r2SCAN run on CW₂ (space group P-31m), Fᵢ diffusion, F adjacent to 6 W and 3 C at the highest saddle for diffusion parallel to the (001) plane finished: lower local-mode energy ħω_⊥ of fluorine transverse to the path (frozen host) = 32 meV, ħω of F (stiffer of two modes perpendicular to the path, fixed host) = 54 meV
r2SCAN run on MoN (space group Pnma), interstitial F, most stable site, F next to 3 Mo and 4 N, host N displaced off the lattice sites finished: ħω_min of the three F normal modes (frozen host) = 57 meV, intermediate ħω of the three localized F modes in a rigid host lattice = 62 meV, vibrational quantum hν of F in a rigid host (stiffest of three modes) = 64 meV
r2SCAN run on NNb (space group P-6m2), Fᵢ, most favorable position, F surrounded by 3 Nb and 6 N atoms finished: ħω_min of the three F normal modes (frozen host) = 37 meV, intermediate ħω of the three localized F modes in a rigid host lattice = 93 meV, vibrational quantum hν of F in a rigid host (stiffest of three modes) = 93 meV
r2SCAN run on Si₂V (space group P6₂22), Fᵢ diffusion, at the highest-energy saddle point for 3D diffusion, F coordinated by 2 Si and 1 V finished: lower local-mode energy ħω_⊥ of fluorine transverse to the path (frozen host) = 48 meV, ħω of F (stiffer of two modes perpendicular to the path, fixed host) = 73 meV
r2SCAN run on Si₂W (space group I4/mmm), bound F–vacancy pair, with the vacancy on the Si site,, F coordinated by 1 W and 4 Si finished: ħω_min of the three F normal modes (frozen host) = 23 meV, intermediate ħω of the three localized F modes in a rigid host lattice = 23 meV, vibrational quantum hν of F in a rigid host (stiffest of three modes) = 51 meV